DFT results

compound & space group & case & functional & volume [Å³ per atom] \\
\hline
hexagonal Cr2SbTe & P-6m2, no. 187 & biaxial ε_∥ = -2.4%, (0001) plane & r²SCAN+rVV10 & 21.5 \\
tetragonal ordered HgSe0.5Te0.5 & P-4m2, no. 115 & uniaxial [001] strain of -3% & LDA & 30.8 \\